First-principles data

With r2SCAN+D3(BJ), we obtain for urea (CH4N2O) (under 3 GPa) a CBM effective mass of 0.75 m_0.
Calculations on B3GaN4 (#44) (under 8 GPa) with r2SCAN+D3(BJ) yield a CBM effective mass of 0.40 m_0.
With r2SCAN+D3(BJ), we obtain for Zn3SiO2F6 (P-3m1) a CBM effective mass of 0.50 m_0.
With HSE, we obtain for SrO6Br2 (C2/c) (on the lattice of BaO6Br2) (remark: doubtful) a CBM effective mass of 1.25 m_0.
With r2SCAN+D4+SOC, we obtain for C12H8AuN5O3 (#5) (ε_biax = +0.75% in the (001) plane) (remark: doubtful) a CBM effective mass of 3.65 m_0.
Calculations on CuSiBiS (R3m) with r²SCAN yield a CBM effective mass of 0.20 m_0.
Calculations on LiAlSe2 (lithium aluminum selenide) (#39) with r²SCAN yield a CBM effective mass of 0.34 m_0.
With rVV10, we obtain for C16H6Cl2N4 (P21/c) (at 1.5 GPa) a CBM effective mass of 1.92 m_0.
Calculations on half-Heusler GePtTi (#216) (under +1.2% shear between [001] and [110]) with DFT-LDA (remark: doubtful) yield a CBM effective mass of 0.53 m_0.
Calculations on Be2Cd3SSe4 (#119) (ε_biax = -1.5% in the (001) plane) with OFR2 yield a CBM effective mass of 0.14 m_0.
With DFT-LDA, we obtain for elpasolite cesium silver bismuth bromide (under 1.5 GPa) a CBM effective mass of 0.27 m_0.
Calculations on C3H3BrN2O3 (#11) (ε_biax = -0.5% in the (001) plane) with DFT-LDA yield a CBM effective mass of 4.70 m_0.
With DFT-LDA, we obtain for C3H9ClGe (#11) (under 4 GPa) a CBM effective mass of 1.24 m_0.
Calculations on C6H4F8N2O6 (#2) (under 1 GPa) with HISS (remark: doubtful) yield a CBM effective mass of 6.55 m_0.
Calculations on AsCuSeTe (#166) with mTASK yield a CBM effective mass of 0.14 m_0.
With GGA-PBEsol, we obtain for AuBiCs2 (#63) a CBM effective mass of 0.21 m_0.